Computed values

amorphous InGaZnO4 generated with a cooling rate of 3 K/ps, In atom (with a share of the trapped electrons; neighbours O at 2.13, 2.21, 2.24, 2.27 and 2.47 Å; nearest metal In at 2.84 Å; 5.51 Å from the defect) at an O vacancy holding one H (charge -1; as H on metal; the missing O was bonded to 1 In, 1 Ga and 2 Zn; nearest metals Zn at 1.6 Å, Zn at 1.9 Å, Ga at 2.2 Å, In at 2.6 Å and Ga at 3.0 Å) by LAK ΔSCF on r²SCAN geometries (remark: not checked against measurements; a learned potential made the glass; metals trap two of the electrons, and in HSE06 such forms are almost never as stable as charge +1; without the cell's charged background, about 0.2 eV higher per unit of positive charge) → In 3d binding energy relative to the average for indium in the defect-free film -0.59 eV